Computed values

| crystal | symmetry | case | method | remark | result |
|---|---|---|---|---|---|
| a regular O atom near the interface of amorphous HfO2 on amorphous InGaZnO4 | - | 1.8 Å into the amorphous HfO2 from interface 2, total charge +1, reaction: O-H → H on another O, sought towards the channel's middle | HISS + transition-state theory with a kT/h prefactor | one path at one site in one model; not checked against measurements | log10 of the zero-point-corrected forward rate per second (at 125 °C) 3.4; log10 of the zero-point-corrected forward rate per second (at 400 °C) 7.5 |
| clean Ru(0001) | - | gain peak (mostly the rock of CH3 bonded to N; the higher in wavenumber of 2 such) in the infrared difference spectrum (after less before, reacting groups only, field normal to the surface, 20 cm-1 line width) of the step Hf(NMe2)4 → Hf(NMe2)3* + NMe2*, simulation cell of 1.0 nm² | r²SCAN+rVV10 | such values missed their lab check in r2SCAN+rVV10; the product may have lower forms | harmonic wavenumber 1269 cm-1 |
| lanthanum- and aluminum-doped Pca2_1 ZrO2 with the two dopants on 3.12% and 3.12% of the cation sites respectively and 1.56% of the O sites vacant for charge compensation | - | fully relaxed Zr30LaAlO63 supercell, one special quasi-random structure | HSE06 | not checked against measurements | calculated band gap (counting any defect levels) 5.0 eV |
| InN (indium nitride) | No. 186 | substitutional As on the N site at the (10-10) IDB*, in the q = 0 charge state | r²SCAN | - | Bader charge of As (on the site nearest the fault plane) -1.06 e; distance from As to its nearest atom (on the site nearest the fault plane) 2.473 Å; Bader charge of As (far from the fault) -1.01 e; distance from As to its nearest atom (far from the fault) 2.487 Å; relaxation volume (far from the fault) 18.9 Å³ |
| hydroxyl-covered monoclinic HfO2(-111) with OH densities of 2.3 nm⁻² (terminal) and 2.3 nm⁻² (bridging) | - | Hf atom (in C8H20HfN2; bonded to 2 N, and to 4 O of the surface) of the adsorbed product of the step O-H* + O-Hf(NEt2)3* → (O)2Hf(NEt2)2* + HNEt2 (earlier: Hf(NEt2)4 binds at O-H and loses NEt2 as HNEt2), at a coverage of 0.76/nm² | r²SCAN ΔSCF on r²SCAN+rVV10 geometries | its lab check passed, but had no case like this; its calibration, in a metal, may not carry over; the product may have lower forms; less sure for a transition metal in a compound | core-level Hf 4f7/2 binding energy (from the vacuum level of the adsorbate-free surface, calibrated to one measured line) 20.34 eV |
| (10-10) 180° domain wall in wurtzite Al0.926Zn0.037Hf0.037N | - | IDB* boundary (zigzag), random-alloy model with 216 sites, one configuration only | r²SCAN+rVV10 | not checked against measurements | wall energy 234 mJ/m²; mean barrier for the wall to move one step, held flat 487 mJ/m² |
| Cu (copper) | No. 225 | phosphorus substitutional (P_Cu) | RPBE | not checked against measurements | formation energy relative to that of P's most stable site 0.00 eV |
| low quartz (silica) | - | nitrogen incorporated on the oxygen sublattice paired with carbon incorporated on the silicon sublattice (N_O–C_Si), charge -1, C1 symmetry, local vibrational mode: the 2nd highest of 4, in a phonon gap | RPBE at r²SCAN's lattice | its lab check passed, but had no case like this; the structure may be metastable in r2SCAN | harmonic wavenumber 974 cm-1 |
| Cd-doped antipolar orthorhombic Pbca Hf0.5Zr0.5O2 with 6.25% Cd on the cation sites and 3.12% charge-compensating O vacancies on the O sites | - | fully relaxed Hf15Zr15Cd2O62 supercell, one special quasi-random structure | HSE06 on r²SCAN+rVV10 geometries | not checked against measurements | highest filled level relative to the polar Pca21 phase's (aligned at the anions) -0.15 eV; lowest empty level relative to the polar Pca21 phase's (aligned at the anions) 0.01 eV |
| polar orthorhombic (Pca21) Hf0.5Zr0.5O2 with Ta on 6.25% of the cation sites and N on 3.12% of the anion sites | - | stress-free, one quasi-random Hf15Zr15Ta2O62N2 cell, uniform polarization reversal with the polar and spacer layers swapping roles | r²SCAN | not checked against measurements | energy of the reversed state relative to the start, with the dopants left in place 14.3 meV per formula unit; spontaneous polarization (half the charge switched along c) 51.6 μC/cm² |
| aqueous conversion of [CoF3(H2O)3] (octahedral, singlet) to [CoF3(H2O)3] (octahedral, quintet) | - | - | ωB97M-V/SMD//B3LYP-D4 with 12 explicit outer waters and a learned potential's vibrations | not checked against measurements; unsure by about 10 kJ/mol | standard Gibbs energy change at 25 °C 10.0 kJ/mol |
| amorphous phase of In-Ga-Zn-O with 1:3:6 cation stoichiometry | - | Zn atom (bonded to 4 O; to 5 O without the defect; 2.31 Å from the defect) at an O vacancy (charge 0; the missing O was bonded to 2 Ga and 1 Zn; nearest metals Ga at 1.3 Å, Ga at 1.7 Å, Zn at 2.3 Å, Ga at 3.1 Å and Zn at 3.1 Å) | LAK on r²SCAN geometries | such values missed their lab check; a learned potential made the glass | quadrupole coupling C_Q of ⁶⁷Zn 23.2 MHz |
| amorphous InGaZnO4 | - | Ga atom (neighbours O at 1.79, 1.85 and 1.86 Å; H at 1.61 Å; nearest metal Zn at 2.97 Å; 1.61 Å from the defect) at an O vacancy holding one H (charge +1; as H on metal; the missing O was bonded to 2 Ga and 1 Zn; nearest metals Ga at 1.8 Å, Zn at 2.0 Å, Ga at 2.8 Å, In at 2.9 Å and In at 3.4 Å) | HSE06 on r²SCAN geometries | such values missed their lab check; a learned potential made the glass; includes a lasting rearrangement of the glass | quadrupole coupling C_Q of ⁷¹Ga -13.7 MHz; field-gradient asymmetry η 0.08 |
| RuAl | Pm-3m | step along [001] on the (110) surface, unreconstructed, one layer high | PBEsol | the same calculation in r2SCAN+rVV10 missed its lab check | step formation energy per length (extrapolated to an isolated step from terraces 6.3 to 14.7 Å wide) -111.5 meV/Å |
| gas-phase reaction V(OEt)4 → VH(OEt)3 + MeCHO | - | - | ωB97M-V//PBE0-D3(BJ) | not checked against measurements | reaction enthalpy at 298 K 189.0 kJ/mol; Gibbs energy of reaction at 298 K and 1 bar 134 kJ/mol; Gibbs energy of reaction at 500 K and 1 bar 95 kJ/mol; Gibbs energy of reaction at 700 K and 1 bar 56 kJ/mol |
| the gas-phase reaction In(iPr-fmd)3 + H2O → In(OH)(iPr-fmd)2 + HiPr-fmd | - | iPr-fmd: N,N'-diisopropylformamidinato | r²SCAN-D4//ωB97M-V | not checked against measurements; the saddle lies below the separated products; the reactants first form a complex; the barrier from the reactants' complex may be much higher | activation enthalpy at 298 K (one step, from separated reactants) -47.4 kJ/mol |
| the gas-phase reaction Rh(EtCp)(cod) → RhH(cod) + cyclo[C(CHCH3)CHCHCHCH] | - | cod: 1,5-cyclooctadiene | rev-vdW-DF2//PBE0-D3(BJ) | not checked against measurements | reaction enthalpy at 298 K 294.8 kJ/mol |
| diffusion of the Ni vacancy in bulk MnP-type NiSi | - | - | RPBE | not checked against measurements | migration barrier 1.83 eV |
| SiGe:B (F-43m, N_B = 7.3×10²⁰ cm⁻³, 3.12% of Ge sites) | - | non-SOC calculation, ordered alloy host at its undoped r2SCAN lattice constants, periodic neutral impurity array | HSE06 on r²SCAN geometries | this method missed its lab check | calculated change in the band gap on doping (between the host-like band edges) -0.041 eV |
| Ga-doped monoclinic ZrO2 (P21/c) with Ga on 6.25% of cation sites and charge-compensating vacancies on 1.56% of O sites | - | fully relaxed Zr30Ga2O63 supercell, one special quasi-random structure | r²SCAN+rVV10 | not checked against measurements | energy relative to the polar Pca21 phase -27.7 meV per formula unit |
| zinc-blende boron nitride | - | antimony incorporated on the boron sublattice (Sb_B), charge-neutral | PBEsol (partly with r²SCAN force constants) + T-matrix and Boltzmann transport | the same calculation in r2SCAN missed its lab check; from a small supercell, whose images affect the defect strongly | threshold defect concentration (lowering the lattice thermal conductivity at 300 K by 10%) 1.6e+18 cm⁻³; threshold defect concentration (lowering the lattice thermal conductivity at 300 K by 50%) 2.5e+19 cm⁻³ |
| TiBr3(a) → TiBr2(a) + Br(a) on the Si-terminated (111) face of TiSi2, Strukturbericht C54 | - | - | rev-vdW-DF2 | - | Ti-Br distance in the transition state (breaking bond) 3.10 Å; magnitude of the transition state's imaginary frequency (rigid slab) 19 cm-1; net Bader charge on the adsorbate in the transition state -0.34 e; zero-point correction to the forward barrier 0.00 eV |
| amorphous ternary oxide containing indium and zinc in a mole ratio of 1 to 3 | - | In atom (bonded to 6 O at 2.14 to 2.62 Å), melt-quench model no. 2, without defects | HSE06 on r²SCAN geometries | such values missed their lab check, which had only other elements; a learned potential made the glass | quadrupole coupling C_Q of ¹¹⁵In 235 MHz |
| gas-phase reaction PdCp(allyl) + H2 → PdCpH + propene | - | - | PBE0-D3(BJ) | - | magnitude of the transition state's imaginary frequency 925 cm-1; H-H distance in the transition state (breaking bond) 1.514 Å; Pd-C distance in the transition state (breaking bond) 2.158 Å; C-H distance in the transition state (forming bond) 1.788 Å; Pd-H distance in the transition state (forming bond) 1.566 Å |